Relaxed structures from a DFT study of these cases:
- the reaction Fe* + 2 HCl(g) + TMEDA(g) → FeCl2(TMEDA)(g) + H2(g) (TMEDA = tetramethylethylenediamine) at the added Fe atom (originally bonded to 4 Fe) on Fe(110) with an adatom
- the etch reaction Fe(s) + 2 HCl(g) + TMEDA(g) → FeCl2(TMEDA)(g) + H2(g) (TMEDA = tetramethylethylenediamine) of bulk Fe (Im-3m)
- the added Fe atom (originally bonded to 4 Fe) carrying 2 Cl on Fe(110) with an adatom

They can include metastable forms and reference structures, such as a clean host or a free molecule. Learned potentials proposed many of the starting structures, and made any amorphous part.

A slab (C6Cl2Fe76H16N2, net moment 212.9 μB), relaxed in r2SCAN+rVV10 with the first 25 atoms held:
102
Lattice="14.2745 0 0 7.1372 10.0936 0 0 0 25" pbc="T T F"
Fe 0 0 6
Fe 2.855 0 6
Fe 5.71 0 6
Fe 8.565 0 6
Fe 11.42 0 6
Fe 1.427 2.019 6
Fe 4.282 2.019 6
Fe 7.137 2.019 6
Fe 9.992 2.019 6
Fe 12.847 2.019 6
Fe 2.855 4.037 6
Fe 5.71 4.037 6
Fe 8.565 4.037 6
Fe 11.42 4.037 6
Fe 14.274 4.037 6
Fe 4.282 6.056 6
Fe 7.137 6.056 6
Fe 9.992 6.056 6
Fe 12.847 6.056 6
Fe 15.702 6.056 6
Fe 5.71 8.075 6
Fe 8.565 8.075 6
Fe 11.42 8.075 6
Fe 14.274 8.075 6
Fe 17.129 8.075 6
Fe 4.285 0 8.009
Fe 7.139 -0.001 8
Fe 2.858 2.015 7.988
Fe 5.706 2.022 7.988
Fe 8.554 2.019 7.969
Fe 11.421 2.018 7.971
Fe 14.286 2.018 7.969
Fe 4.279 4.037 8.009
Fe 7.144 4.043 8.014
Fe 9.986 4.044 8.024
Fe 12.843 4.043 8.008
Fe 15.7 4.039 8.001
Fe 5.701 6.055 7.996
Fe 8.571 6.061 8.011
Fe 11.422 6.057 8.006
Fe 14.277 6.058 7.993
Fe 17.124 6.054 7.999
Fe 7.132 8.07 8.014
Fe 10.001 8.076 7.995
Fe 12.852 8.078 8.001
Fe 15.7 8.074 7.993
Fe 18.554 8.074 8.005
Fe 8.557 10.089 8.014
Fe 17.136 10.088 8.012
Fe 19.99 10.087 8.026
Fe 9.949 2.002 9.909
Fe 12.889 2.037 9.911
Fe 2.846 0.025 10.012
Fe 5.721 0.008 10.013
Fe 4.284 2.019 9.991
Fe 7.146 2.006 9.969
Fe 15.69 2.033 9.97
Fe 5.717 4.015 10.012
Fe 14.27 4.045 10.027
Fe 17.117 4.028 10.013
Fe 4.275 6.031 9.998
Fe 15.684 6.043 10
Fe 7.095 6.069 9.967
Fe 10.046 6.081 10.049
Fe 12.859 6.092 9.982
Fe 17.121 8.044 9.982
Fe 8.613 8.061 9.973
Fe 11.42 8.098 9.999
Fe 14.297 8.09 10.001
Fe 15.705 10.089 10.028
Fe 0.06 0 10.082
Fe 11.393 0.056 10.101
Fe 8.503 4.04 10.081
Fe 11.454 3.989 10.089
Fe 19.919 8.047 10.053
Fe 11.419 2.054 11.926
Cl 9.895 4.63 11.958
Cl 20.136 9.447 11.963
H 8.215 1.221 12.668
H 14.628 2.851 12.666
H 13.1 4.643 12.912
H 16.889 9.532 12.896
H 14.272 1.247 13.32
H 8.552 2.816 13.352
C 8.662 1.746 13.513
C 14.176 2.315 13.502
N 10.09 1.385 13.613
N 12.753 2.692 13.615
C 12.707 4.156 13.806
C 17.291 10.014 13.789
H 18.315 9.678 13.922
H 11.688 4.5 13.959
H 8.139 1.456 14.434
H 14.707 2.581 14.426
H 13.322 4.437 14.671
H 16.692 9.718 14.661
H 12.515 0.967 14.76
C 12.177 2.005 14.791
C 10.666 2.067 14.792
H 10.328 3.106 14.765
H 10.274 1.621 15.716
H 12.571 2.448 15.717

A slab (C6Cl2Fe76H16N2, net moment 212.9 μB), relaxed in r2SCAN+rVV10 with the first 25 atoms held:
102
Lattice="14.2745 0 0 7.1372 10.0936 0 0 0 25" pbc="T T F"
Fe 0 0 6
Fe 2.855 0 6
Fe 5.71 0 6
Fe 8.565 0 6
Fe 11.42 0 6
Fe 1.427 2.019 6
Fe 4.282 2.019 6
Fe 7.137 2.019 6
Fe 9.992 2.019 6
Fe 12.847 2.019 6
Fe 2.855 4.037 6
Fe 5.71 4.037 6
Fe 8.565 4.037 6
Fe 11.42 4.037 6
Fe 14.274 4.037 6
Fe 4.282 6.056 6
Fe 7.137 6.056 6
Fe 9.992 6.056 6
Fe 12.847 6.056 6
Fe 15.702 6.056 6
Fe 5.71 8.075 6
Fe 8.565 8.075 6
Fe 11.42 8.075 6
Fe 14.274 8.075 6
Fe 17.129 8.075 6
Fe 4.287 0.001 8.008
Fe 7.137 -0.001 7.999
Fe 2.859 2.016 7.99
Fe 5.707 2.024 7.991
Fe 8.555 2.019 7.977
Fe 11.413 2.016 7.971
Fe 14.289 2.017 7.964
Fe 4.28 4.037 8.008
Fe 7.146 4.041 8.016
Fe 9.986 4.043 8.029
Fe 12.841 4.039 8.009
Fe 15.701 4.036 8.003
Fe 5.702 6.054 7.993
Fe 8.571 6.061 8.021
Fe 11.422 6.057 8
Fe 14.275 6.054 7.994
Fe 17.125 6.052 8.003
Fe 7.132 8.071 8.011
Fe 10.002 8.077 7.997
Fe 12.853 8.076 7.996
Fe 15.698 8.071 7.992
Fe 18.555 8.074 8.005
Fe 8.56 10.09 8.013
Fe 17.13 10.087 8.005
Fe 19.993 10.088 8.02
Fe 9.956 1.999 9.931
Fe 12.888 2.033 9.908
Fe 2.851 0.022 10.01
Fe 5.723 0.009 10.013
Fe 4.279 2.018 9.995
Fe 7.144 2.001 9.973
Fe 15.695 2.035 9.972
Fe 5.718 4.014 10.01
Fe 14.263 4.028 10.031
Fe 17.123 4.031 10.014
Fe 4.288 6.036 10.001
Fe 15.673 6.036 9.999
Fe 7.085 6.075 9.976
Fe 12.853 6.083 9.978
Fe 17.111 8.03 9.979
Fe 8.609 8.069 9.967
Fe 11.432 8.101 9.994
Fe 14.295 8.082 9.997
Fe 19.936 8.058 10.041
Fe 15.705 10.087 10.022
Fe 0.064 -0.001 10.082
Fe 11.376 0.037 10.069
Fe 8.499 4.032 10.09
Fe 11.439 3.976 10.094
Fe 10.073 6.087 10.053
Fe 11.5 1.954 11.929
Cl 9.775 4.746 11.967
Cl 20.057 9.559 11.95
H 13.74 4.365 12.691
H 16.317 9.658 12.675
H 8.408 1.792 12.874
H 14.562 2.155 12.934
H 12.136 4.815 13.29
H 17.868 9.16 13.368
C 13.028 4.231 13.507
C 16.994 9.789 13.521
N 10.252 1.113 13.618
N 12.688 2.8 13.633
C 9.012 1.899 13.777
C 13.954 2.067 13.835
H 9.232 2.954 13.912
H 13.768 1.012 14.017
H 13.487 4.59 14.438
H 16.475 9.481 14.439
H 8.443 1.531 14.641
H 14.499 2.493 14.686
H 11.863 0.478 14.775
C 11.121 1.279 14.8
C 11.805 2.628 14.807
H 11.063 3.429 14.779
H 10.536 1.154 15.723
H 12.382 2.752 15.734

A molecule (C6Cl2FeH16N2, net moment 4 μB), relaxed in r2SCAN+rVV10:
27
C6Cl2FeH16N2
Fe -1.52 0.778 0.041
Cl -3.06 -0.324 -1.073
Cl -1.468 2.644 1.198
N 0.277 0.725 -1.223
C 1.056 1.96 -1.035
C -0.069 0.59 -2.646
C 1.045 -0.453 -0.775
C 1.012 -0.576 0.736
N -0.376 -0.674 1.227
C -0.914 -2.028 1.015
C -0.426 -0.359 2.663
H 1.31 2.095 0.013
H 0.448 2.811 -1.334
H 1.973 1.93 -1.638
H -0.693 -0.291 -2.787
H 0.836 0.511 -3.263
H -0.639 1.463 -2.958
H 0.591 -1.334 -1.233
H 2.084 -0.401 -1.127
H 1.604 -1.445 1.056
H 1.459 0.308 1.194
H -1.947 -2.056 1.354
H -0.323 -2.767 1.572
H -0.913 -2.279 -0.043
H -1.457 -0.428 3.005
H -0.081 0.661 2.823
H 0.192 -1.06 3.239
